According to r²SCAN+rVV10, H2O adsorbed on a full inhibitor layer of butanoic acid (bound by nPrCOOH + OH* → C4H7O2* + H2O; 3.4 per nm²) on amorphous SiO₂ with 4.1 OH per 100 Å² of surface (1.45 nm² surface unit cell) (remark: this method missed its lab check on layers' densities and losses; one patch of a glass that a learned potential made; the slab has a lower form) has an energy of molecular adsorption, with negative values meaning bound of -0.57 eV.
According to rev-vdW-DF2//r²SCAN+rVV10, bis(ethylcyclopentadienyl)ruthenium adsorbed on a full inhibitor layer of (dimethylamino)trimethylsilane (bound by SiMe3(NMe2) + H* → SiC3H9* + C2H7N; 3.1 per nm²) on monoclinic HfO₂(1̄11) hydroxylated to 2.3 OH/nm² at terminal sites and 2.3 OH/nm² at bridging sites (1.31 nm² surface unit cell) (remark: not checked against measurements; crowded by its periodic images) has an energy of molecular adsorption, with negative values meaning bound of -0.57 eV.
At the r²SCAN+rVV10 level, tetrakis(ethylmethylamido)hafnium adsorbed on NH-terminated TiN(111) (a full NH monolayer on the sites of the next N layer) (1.47 nm² surface unit cell) (remark: not checked against measurements) shows an energy of molecular adsorption, with negative values meaning bound of -1.02 eV.
At the rev-vdW-DF2//r²SCAN+rVV10 level, bis(cyclopentadienyl)dimethylhafnium adsorbed on a full inhibitor layer of trimethoxy(propyl)silane (bound by Si(nPr)(OMe)3 → SiC6H15O3* + ½ H2; 1.9 per nm²), less one molecule per cell, on clean (0001) facet of Ru (1.57 nm² surface unit cell) (remark: not checked against measurements) shows an energy of molecular adsorption, with negative values meaning bound of -1.33 eV.
According to r²SCAN+rVV10, tris(cyclopentadienyl)lanthanum adsorbed on a full inhibitor layer of aniline (bound by aniline → C6H6N* + ½ H2; 2.7 per nm²), less one molecule per cell, on clean (110) facet of W (1.48 nm² surface unit cell) (remark: not checked against measurements) has an energy of molecular adsorption, with negative values meaning bound of -1.95 eV.
At the r²SCAN+rVV10 level, tris(dimethylamino)silane adsorbed on a full inhibitor layer of butanethiol (bound by BuSH → C4H9S* + ½ H2; 6.1 per nm²), less one molecule per cell, on bare Cu(111) (1.48 nm² cell) (remark: not checked against measurements) shows an energy of molecular adsorption, with negative values meaning bound of -0.50 eV.